formula; symmetry; method; enthalpy of mixing ΔH_mix from the C2/m end members Na5AuCl4 and Na5AuBr4 [meV atom⁻¹]
Na5AuBr3Cl; Cm; HSE06; 2.539